With r2SCAN meta-GGA, we obtain for the (10-10) face of MnFeSi (P-62m) (5.5 Å film) a surface energy γ of 2.27 J m-2.
With TM, we obtain for Cl at the P position in SrScP (P4/nmm) (1 in 8) an electronic density of states near the Fermi level (within about 0.4 eV) of 0.871 states/eV per atom.
Calculations on PdPbF6 (R-3m) with r2SCAN0 yield a theoretical band gap of 4.44 eV.
With HSE06 hybrid DFT, we obtain for the (10-10) face of ScTi2Zn6 (P6/mmm) (6.4 Å film) a theoretical band gap of 0.00 eV.
With DFT (PBEsol), we obtain for Zn at the Ge position in Ni5GeSi (P4/mmm) (1 in 4) a substitution energy of 1.00 eV.
Calculations on BaMgAg (Fmmm) with DFT-LDA yield a theoretical band gap of 0.00 eV.
With r2SCAN+D3(BJ), we obtain for PtSn2Nb2S10 (Cm) a formation enthalpy of -0.79 eV/atom.
Calculations on RhPt4Al5 (P4/m) with HSE06 hybrid DFT yield an electronic density of states near the Fermi level (within about 0.2 eV) of 0.251 states/eV per atom.
With r2SCAN meta-GGA, we obtain for the (1 0 0) face of Pt2AuZn6 (C2/m) (8.1 Å film) a theoretical band gap of 0.00 eV.
Calculations on S at the O position in delafossite CuInO2 (R-3m) (1 in 14) with HSE06 hybrid DFT yield a substitution energy of 2.25 eV.
Calculations on the (10-10) face of FeCoNi2 (P-3m1) (8.5 Å film) with DFT (PBEsol) yield a workfunction of 5.04 eV.
Calculations on MgScGa (P-62m) with MACE-MPA-0 (machine-learned potential) yield a bulk modulus of 67 GPa.
Calculations on Ag5InSn2 (I4/mmm) with DFT (PBEsol) yield an electronic density of states near the Fermi level (within about 0.4 eV) of 0.317 states/eV per atom.
Calculations on Nb12Al5SiC6 (P-62m) with MACE-MPA-0 (machine-learned potential) yield a formation enthalpy of -0.56 eV/atom.
Calculations on MoPd12 (Im-3) with r2SCAN meta-GGA yield a lattice parameter a of 7.381 Å.
Calculations on a two-dimensional (2D) nanosheet of ScSbSeTe2 (C2/m) (2 layers) with r2SCAN+D3(BJ) yield an energy of cleavage of 0.32 J m-2.